First-principles data

## SH on α-cristobalite SiO2(101) with 4.9 single silanols per nm², intact molecule, surface coverage 0.61 nm^-2
r2SCAN+rVV10 results
deformation energy of the surface: 0.11 eV
deformation energy of the adsorbate: 0.00 eV
adsorbate-slab interaction energy, excluding deformation energies: -0.52 eV
E_ads,nl (nonlocal dispersion part of the adsorption energy): -0.09 eV
ZPE change on adsorption: 0.06 eV
largest harmonic wavenumber of the adsorbed species: 2599 cm-1